Computed values

low-density non-crystalline InGaZnO4 (mass density 5.53 g/cm³), O atom (bonded to 1 In, 1 Ga and 2 Zn; 2.92 Å from the defect) at interstitial H (charge -1; as H on metal; nearest metals Zn at 1.6 Å, Zn at 2.0 Å, Zn at 2.6 Å, Ga at 3.1 Å and Ga at 3.2 Å); DFT-r2SCAN (remark: not checked against measurements; a learned potential made the glass; usually not the lowest form at this charge; without the cell's charged background, about 0.2 eV higher per unit of positive charge; with the core hole its sign may differ); initial-state contribution to the O 1s binding energy shift from the average over O atoms in the defect-free film: 0.02 eV; initial-state oxygen 1s core-electron binding energy minus that of the same atom without the defect: -0.17 eV
wurtzite GaN with Ca on 25% of the cation sites and Si on 25% of the cation sites, stress-free, one quasi-random Ga24Ca12Si12N48 cell, single domain; DFT (LDA) (remark: not checked against measurements); piezoelectric tensor element e33: 1.33 C/m²; piezoelectric tensor element e31: -0.38 C/m²; piezoelectric tensor element e15: -0.22 C/m²; effective piezoelectric stress coefficient e31,f of a clamped film: -0.96 C/m²
Ca/Ta co-substituted wurtzite GaN with cation-site fractions of 16.7% Ca and 8.33% Ta, stress-free, one quasi-random Ga36Ca8Ta4N48 cell; DFT-PBEsol (remark: not checked against measurements); open-circuit longitudinal sound velocity along the c axis: 6.49 km s⁻¹
bare Cu(111) surface, Cl atom (in C2H6ClSi; bonded to Si, and to Cu of the surface) of reacted SiMe2Cl2 (split into C2H6ClSi (on Cu) and Cl (on Cu)), coverage 1.14 per nm²; r²SCAN on r²SCAN+rVV10 geometries (remark: other products may be lower); initial-state Bader charge of Cl (no core hole): -0.73 e; Cl Bader charge (core-hole state, incl. hole charge): -0.08 e; change in adsorbate Bader electron population from the ground state to the core-hole state (overestimates electron transfer): 0.57
non-crystalline In–Ga–Zn oxide with [In]:[Ga]:[Zn] = 10:1:1, In atom (with a share of the trapped electrons; neighbours O at 2.10, 2.12, 2.15 and 2.28 Å; nearest metal In at 2.87 Å; 1.85 Å from the defect) at an O vacancy (charge 0; the missing O was bonded to 3 In; nearest metals In at 1.5 Å, In at 1.9 Å, In at 2.6 Å, In at 3.0 Å and In at 3.5 Å); DFT-r2SCAN (remark: such values missed their lab check, which had only other elements; a learned potential made the glass); nuclear quadrupole interaction constant C_Q(¹¹⁵In): 118 MHz; η (EFG): 0.59
orthorhombic Mo2CoB2 (space group Immm), r2SCAN structure, axes a < b < c; DFT-PBEsol; v_F (Fermi-surface average): 3.70 ×10⁵ m/s
Ru(chd)(CO)3 adsorbed on Al-terminated RuAl(100), chd: 1,3-cyclohexadiene; RPBE//rev-vdW-DF2 (remark: the same calculation in rev-vdW-DF2 missed its lab check; an adsorbed state has a lower form, perhaps behind a barrier); adsorbate binding energy (negative = attractive): 0.28 eV; energy of formation from Ru(s), CH4(g), H2O(g) and H2(g): 13.27 eV
the third intermediate in the aqueous cleavage of the Si-N bond of SiF3-NHSiH3 (a cluster model of silicon nitride) by two HF, 3 further explicit waters, etchant at 1 mol/L, its parts already together, associative path; at this point: adduct; ωB97M-V/SMD//B3LYP-D4; Wiberg index of the scissile Si–N bond to the leaving group: 0.43; intrinsic atomic orbital partial charge on the central silicon atom: 1.99 e; IAO charge on the leaving N: -0.94 e
rutile TiO2 supercell (16 formula units) containing 1 oxygen vacancy and 2 Al substituting for Ti, lowest arrangement found, (110) film at +1% biaxial strain, space group Cm, the ideal rutile cell's axes a ≤ b; DFT (LDA) (remark: not checked against measurements; the rutile cell can't hold a distortion that may lower it; for one orientation of the dopants; the cell is polar, so this may be a frozen ferroelectric's response; undoped rutile TiO2 comes out much too soft; includes local shifts around the defects); formal-charge ionic polarization: 10.1 μC/cm²
OH-terminated amorphous SiO2 (4.1 OH nm⁻²), reaction O-H* + Hf(MeCp)2Me(OMe) → O-Hf(MeCp)2Me* + MeOH (Hf(MeCp)2Me(OMe) = methoxo(methyl)bis(methylcyclopentadienyl)hafnium) at a full inhibitor layer of bis(dimethylamino)dimethylsilane (bound by SiMe2(NMe2)2 + H* → SiC4H12N* + C2H7N; 2.1 per nm²), 1.45 nm² cell, gas at 10 Pa; transition-state theory on rev-vdW-DF2//r²SCAN+rVV10 (remark: not checked against measurements; one patch of a glass that a learned potential made; the slab has a lower form; with estimated vibrations); log10 of the site-normalised net rate (s⁻¹) at 150 °C, parallel reactions not considered: -16.7; log10 of the site-normalised net rate (s⁻¹) at 250 °C, parallel reactions not considered: -14.6; log10 of the site-normalised net rate (s⁻¹) at 350 °C, parallel reactions not considered: -13.2
F at the Σ = 5 (310)[001] symmetric tilt grain boundary in bcc W, interstitial, 3.15 solute atoms per nm²; r²SCAN + Landauer transport (remark: this method missed its lab check on pure metals' clean boundaries; may not be converged); RA_doped − RA_clean: 0.31 fΩ m²; specific resistance (resistance × area): 1.44 fΩ m²; mean electron reflectivity: 55.6 %; Landauer conductance divided by cross-sectional area: 0.3864 ×10¹⁵ S/m²
gas-phase dissociative electron attachment e⁻ + S(OMe)2 → S(OMe)⁻ + OCH3; PBE0-D3(BJ)//ωB97X-D3(BJ) (remark: not checked against measurements); minimum energy thermochemically required for the reaction at 0 K: 1.00 eV
gas-phase dissociative electron attachment e⁻ + SiH3(Me-amd) → SiH3 + Me-amd⁻, Me-amd: N,N'-dimethylacetamidinato; PBE0-D3(BJ)//ωB97X-D3(BJ) (remark: not checked against measurements); minimum energy thermochemically required for the reaction at 0 K: 2.15 eV
polar Pca2₁ ZrO2 containing Ga on 6.25% of cation sites together with compensating O-site vacancies on 1.56% of O sites, (111) film at +2% biaxial strain, one quasi-random Zr30Ga2O63 cell, single domain, axis 1 the long one and 3 along the polarization as counted from fluorite; DFT-r2SCAN (remark: not checked against measurements; the polar phase is strongly distorted); elastic stiffness constant C44: 66 GPa; elastic stiffness constant C55: -19 GPa; elastic stiffness constant C66: 70 GPa
aqueous conversion of [Mn(O2)(H2O)4]⁺ (distorted octahedral, quintet, ligand bound by 2 O) to [Mn(O2)(H2O)5]⁺ (pentagonal bipyramidal, quintet, ligand bound by 2 O), balanced by liquid water; ligand, in any protonation state: peroxide; ωB97M-V/SMD//B3LYP-D4 with no outer waters (remark: not checked against measurements; spin-contaminated); ΔG⦵ at 25 °C: 8.1 kJ mol⁻¹
bare (100)-oriented silicon surface with asymmetric dimers in a primitive (2×2) pattern, surface Si atom (bonded to 3 Si, and to Cl of the adsorbate; 0.3 Å below the adsorbate-free surface's top heavy atom) beside reacted SiH2Cl2 (split into ClH2Si (on Si) and Cl (on Si)), coverage 0.85 per nm²; r²SCAN on r²SCAN+rVV10 geometries (remark: other products may be lower); initial-state Bader charge of Si (no core hole): 0.66 e; Si Bader charge (core-hole state, incl. hole charge): -0.52 e